Computed values

rocksalt-structured GaN with 4.17% of its cation sites taken by Li and 8.33% by Zr, stress-free, one quasi-random Ga42Zr4Li2N48 cell by DFT-LDA (remark: the same calculation in r2SCAN+rVV10 missed its lab check) => energy relative to the wurtzite phase 644.9 meV per formula unit
zinc-blende Al0.67Sc0.33N co-doped with 2.08% Ca on the cation sublattice and 2.08% O on the anion sublattice, stress-free, one quasi-random Al31Sc16CaN47O cell by r²SCAN+rVV10 (remark: not checked against measurements) => energy relative to the wurtzite phase 115.0 meV per formula unit
rock salt ZnO with Cd on 41.7% of the cation sites, stress-free, one quasi-random Zn28Cd20O48 cell by r2SCAN meta-GGA (remark: the same calculation in r2SCAN+rVV10 missed its lab check) => energy relative to the wurtzite phase 115.2 meV per formula unit
zinc blende Al0.83Sc0.17N with Gd on 16.7% of the cation sites, stress-free, one quasi-random Al32Sc8Gd8N48 cell by DFT (PBEsol) (remark: not checked against measurements) => energy relative to the wurtzite phase 92.9 meV per formula unit
NaCl-type Al0.75Sc0.25N with Ga substituting 50% of the cations, stress-free, one quasi-random Ga24Sc12Al12N48 cell by r²SCAN+rVV10 (remark: this method missed its lab check) => energy relative to the wurtzite phase 383.1 meV per formula unit
layered hexagonal (held flat) Al0.67Sc0.33N with Mg on 18.8% of the cation sites and compensating vacancies on 6.25% of the N sites, stress-free, one quasi-random Al23Sc16Mg9N45 cell by r²SCAN+rVV10 (remark: not checked against measurements) => energy relative to the wurtzite phase -27.6 meV per formula unit
La-substituted AlN in the layered hexagonal phase, kept flat, with La at 16.7% cation-site occupancy, stress-free, one quasi-random Al40La8N48 cell by DFT-LDA (remark: not checked against measurements) => energy relative to the wurtzite phase 283.3 meV per formula unit
Y-substituted Al0.67Sc0.33N in the layered hexagonal phase, kept flat, with Y at 4.17% cation-site occupancy, stress-free, one quasi-random Al30Sc16Y2N48 cell by r2SCAN meta-GGA (remark: not checked against measurements) => energy relative to the wurtzite phase 96.7 meV per formula unit
layered hexagonal (held flat) AlN with B on 25% of the cation sites, stress-free, one quasi-random Al36B12N48 cell by HSE06 on r²SCAN+rVV10 geometries (remark: not checked against measurements) => energy relative to the wurtzite phase 293.8 meV per formula unit
NaCl-type Ga0.75Sc0.25N with Al substituting 50% of the cations, stress-free, one quasi-random Al24Sc12Ga12N48 cell by HSE06 on r²SCAN+rVV10 geometries (remark: the same calculation in r2SCAN+rVV10 missed its lab check) => energy relative to the wurtzite phase 301.2 meV per formula unit
In-substituted Ga0.75Sc0.25N in the zinc blende structure, with an In cation site fraction of 12.5%, stress-free, one quasi-random Ga30Sc12In6N48 cell by DFT-LDA (remark: not checked against measurements) => energy relative to the wurtzite phase 44.7 meV per formula unit
zinc blende GaN with Zn on 16.7% of the cation sites and Hf on 16.7% of the cation sites, stress-free, one quasi-random Ga32Zn8Hf8N48 cell by DFT (PBEsol) (remark: not checked against measurements) => energy relative to the wurtzite phase 7.1 meV per formula unit
zinc blende Al0.75Sc0.25N with Y on 4.17% of the cation sites, stress-free, one quasi-random Al34Sc12Y2N48 cell by r²SCAN+rVV10 (remark: not checked against measurements) => energy relative to the wurtzite phase 114.8 meV per formula unit
layered hexagonal (held flat) AlN with In on 16.7% of the cation sites, with the dopants confined to every second basal plane, stress-free, Al40In8N48 cell by DFT (PBEsol) (remark: not checked against measurements) => energy relative to the wurtzite phase 299.0 meV per formula unit
halite-structured AlN with a cation-site Ca occupancy of 4.17% and an anion-site O occupancy of 4.17%, stress-free, one quasi-random Al46Ca2N46O2 cell by HSE06 on r²SCAN+rVV10 geometries (remark: the same calculation in r2SCAN+rVV10 missed its lab check) => energy relative to the wurtzite phase 312.0 meV per formula unit
GaN:Mg,Hf (25 and 25 cat%, respectively), layered hexagonal structure with the layers fixed flat, stress-free, one quasi-random Ga24Mg12Hf12N48 cell by r2SCAN meta-GGA (remark: not checked against measurements) => energy relative to the wurtzite phase 126.4 meV per formula unit
Y-substituted AlN in the zinc blende structure, with an Y cation site fraction of 41.7%, stress-free, one quasi-random Al28Y20N48 cell by HSE06 on r²SCAN+rVV10 geometries (remark: not checked against measurements) => energy relative to the wurtzite phase 107.5 meV per formula unit
NaCl-type AlN with Y substituting 8.33% of the cations, stress-free, one quasi-random Al44Y4N48 cell by HSE06 on r²SCAN+rVV10 geometries (remark: the same calculation in r2SCAN+rVV10 missed its lab check) => energy relative to the wurtzite phase 328.3 meV per formula unit
sphalerite-type GaN with Zn and Nb occupying 33.3% and 16.7% of the cation sublattice, respectively, stress-free, one quasi-random Ga24Zn16Nb8N48 cell by r2SCAN meta-GGA (remark: not checked against measurements) => energy relative to the wurtzite phase 31.3 meV per formula unit
sphalerite-type AlN with Zn and Si occupying 25% and 25% of the cation sublattice, respectively, stress-free, one quasi-random Al24Zn12Si12N48 cell by r2SCAN meta-GGA (remark: not checked against measurements) => energy relative to the wurtzite phase 14.1 meV per formula unit
rocksalt-structured Al0.67Sc0.33N with 4.17% of its cation sites taken by Ca and 4.17% by Si, stress-free, one quasi-random Al28Sc16Si2Ca2N48 cell by r²SCAN+rVV10 (remark: this method missed its lab check) => energy relative to the wurtzite phase 137.2 meV per formula unit
GaN:Ca,Hf (4.17 and 4.17 cat%, respectively), layered hexagonal structure with the layers fixed flat, stress-free, one quasi-random Ga44Ca2Hf2N48 cell by r²SCAN+rVV10 (remark: not checked against measurements) => energy relative to the wurtzite phase 411.9 meV per formula unit
In-substituted GaN in the layered hexagonal phase, kept flat, with In at 50% cation-site occupancy, stress-free, one quasi-random Ga24In24N48 cell by HSE06 on r²SCAN+rVV10 geometries (remark: not checked against measurements) => energy relative to the wurtzite phase 387.4 meV per formula unit
B-substituted GaN in the layered hexagonal phase, kept flat, with B at 25% cation-site occupancy, stress-free, one quasi-random Ga36B12N48 cell by DFT (PBEsol) (remark: not checked against measurements) => energy relative to the wurtzite phase 349.1 meV per formula unit
sphalerite-type GaN with Mg and Si occupying 4.17% and 4.17% of the cation sublattice, respectively, stress-free, one quasi-random Ga44Mg2Si2N48 cell by r2SCAN meta-GGA (remark: not checked against measurements) => energy relative to the wurtzite phase 21.6 meV per formula unit
layered hexagonal (held flat) Al0.75Sc0.25N with In on 2.08% of the cation sites, stress-free, one quasi-random Al35Sc12InN48 cell by HSE06 on r²SCAN+rVV10 geometries (remark: not checked against measurements) => energy relative to the wurtzite phase 123.1 meV per formula unit
zinc blende Al0.75Sc0.25N with Ti on 12.5% of the cation sites and compensating vacancies on 4.17% of the cation sites, stress-free, one quasi-random Al28Sc12Ti6N48 cell by r²SCAN+rVV10 (remark: not checked against measurements) => energy relative to the wurtzite phase 119.2 meV per formula unit
NaCl-type AlN with Er substituting 16.7% of the cations, stress-free, one quasi-random Al40Er8N48 cell by r2SCAN meta-GGA (remark: the same calculation in r2SCAN+rVV10 missed its lab check) => energy relative to the wurtzite phase 401.0 meV per formula unit
layered hexagonal (held flat) AlN with Si on 18.8% of the cation sites and compensating vacancies on 6.25% of the cation sites, stress-free, one quasi-random Al36Si9N48 cell by r²SCAN+rVV10 (remark: not checked against measurements) => energy relative to the wurtzite phase 230.8 meV per formula unit
In-substituted Al0.83Sc0.17N in the zinc blende structure, with an In cation site fraction of 2.08%, stress-free, one quasi-random Al39Sc8InN48 cell by DFT-LDA (remark: not checked against measurements) => energy relative to the wurtzite phase 66.9 meV per formula unit
rock salt Al0.67Sc0.33N with Zn on 12.5% of the cation sites and compensating vacancies on 4.17% of the N sites, stress-free, one quasi-random Al26Sc16Zn6N46 cell by HSE06 on r²SCAN+rVV10 geometries (remark: the same calculation in r2SCAN+rVV10 missed its lab check) => energy relative to the wurtzite phase 91.2 meV per formula unit
cubic (zinc blende) AlN with compensating V_cation and V_N at 4.17% and 4.17% of their respective sublattices, stress-free, Al46N46 cell by DFT (PBEsol) (remark: not checked against measurements) => energy relative to the wurtzite phase 79.0 meV per formula unit